{"compound": "Ti2Sn", "space_group": "I4/mmm, tetragonal", "system": "[001]–[100] shear strain: +1.2%", "method": "hybrid DFT (HSE06)", "remark": "without LO-TO splitting", "maximum zone-center phonon frequency (no LO-TO splitting) [cm-1]": 283}